formula, space group, case, theory, remark, surface energy [J/m²]
CuPd2Ta(1 0 0) surface, "I4/mmm, No. 139", 7.7 Å thick film, DFT (LDA), doubtful: it includes the strain energy of another functional's geometry, 2.59
Zn4SSe3(11-20) surface, "P3m1, No. 156", 3.9 Å thick film, DFT (r2SCAN), -, 0.33
Ti3AlO, Cmcm, "(110) surface, 5.8 Å film", DFT-PBEsol, -, 2.24
Ga2YLa(1 1 0) surface, "P4/mmm, No. 123", 10.2 Å thick film, DFT-PBEsol, -, 1.05
Ir2Nb2Mg(1 0 0) surface, "P4/mbm, No. 127", 7.6 Å thick film, r²SCAN+SOC, -, 2.62
CrV11(0 1 0) surface, "Cmmm, No. 65", 12.5 Å thick film, DFT (r2SCAN), -, 2.69
Ru5ZrSc4(1 1 0) surface, "P4/mmm, No. 123", 9.0 Å thick film, PET-OMAD-S (machine-learned potential), -, 2.09
Al2BPAs2(11-20) surface, "P3m1, No. 156", 7.5 Å thick film, PET-OMat-S (machine-learned potential), -, 0.36
CdSiPAs(0 1 0) surface, "Cc, No. 9", 12.2 Å thick film, PBEsol+D3, doubtful: it includes the strain energy of another functional's geometry, 0.91
RbO2F2(0 1 0) surface, "C2/m, No. 12", 8.8 Å thick film, DFT (r2SCAN), doubtful: it includes the strain energy of another functional's geometry, -0.04
NiRhY3(0 1 0) surface, "P2_1/m, No. 11", 3.9 Å thick film, HISS, doubtful: it includes the strain energy of another functional's geometry, 1.00
Al4Ni2HfY(0 1 0) surface, "Amm2, No. 38", 10.1 Å thick film, DFT-PBEsol, -, 1.95
Ag2SbS3(0 1 0) surface, "Imm2, No. 44", 11.8 Å thick film, DFT (r2SCAN), "doubtful: the cells may differ in a second way, such as a distortion that only some of them made, so their differences needn't come from the stated change", 0.27
BaZnSi, P63/mmc, "(11-20) surface, 8.6 Å film", DFT-PBEsol, -, 0.83
AuV2S4(1 1 0) surface, "Imm2, No. 44", 6.1 Å thick film, hybrid DFT (HSE06), doubtful: it includes the strain energy of another functional's geometry, 0.85
IrRhNi2, I-4m2, "(100) surface, 3.6 Å film", hybrid DFT (HSE06), doubtful: it includes the strain energy of another functional's geometry, 2.52